Compound & Symmetry & System & Functional & Remark & Result \\
\hline
Ge(111) surface with every top-layer atom capped by a single H & - & recoil ejection of Ge from the surface, kick along the outward normal to the Ge atom, which has 4 Ge-Ge bonds to the surface and lies 2.34 Å below the highest atom, 1.25 nm² cell at 0 K, one trajectory after a recoil of 11.12 eV & r2SCAN molecular dynamics & - & magnetization integrated over the atomic spheres of the Ge at 80.44 fs 0.08 μB; magnetization integrated over the atomic spheres of the Ge at 98.04 fs 0.46 μB; magnetization integrated over the atomic spheres of the Ge at 117.84 fs 0.61 μB; magnetization integrated over the atomic spheres of the Ge at 144.24 fs 0.68 μB; magnetization integrated over the atomic spheres of the Ge at 177.24 fs 0.71 μB \\
clean m-HfO$_{2}$(001) & - & surface Hf atom (bonded to 6 O and H; 1.0 Å below the adsorbate-free surface's top heavy atom) beside reacted SiH3(NiPr2) (split into C6H16NSi (on Hf and O) and H (on Hf)), coverage 0.95 per nm² & r2SCAN ΔSCF on r2SCAN+rVV10 geometries & its lab check passed, but had no case like this; the surface is metastable, as it has a lower form; other products may be lower; less sure for a transition metal in a compound & binding energy offset of the hafnium 4f7/2 photoemission peak from the substrate's own peak -0.24 eV; Hf 4f7/2 initial-state shift vs. the substrate line -0.29 eV; screening component of the substrate-referenced hafnium 4f7/2 binding-energy shift 0.05 eV \\
the reaction TiCpCl3(g) + 3/2 Si2H6(g) → TiSi2(s) + CpH(g) + SiCl2(g) + 7/2 H2(g) + HCl(g) & - & - & ωB97M-V with measured sublimation enthalpies and rev-vdW-DF2's formation energy of the solid & this method missed its lab check & enthalpy change of the reaction at 298 K 1.52 eV \\
Mo (molybdenum) & Im$\bar{3}$m, cubic & periodically ordered alloy containing 1 Pt_Mo per 16 Mo lattice sites, neutral Mo15Pt cell of symmetry Pm-3m, in tension along [100], other stresses relaxed & r2SCAN & - & volume strain ε$_{V}$ in tension at ε = 12.5% 3.9 %; volume strain ε$_{V}$ in tension at ε = 15% 4.0 % \\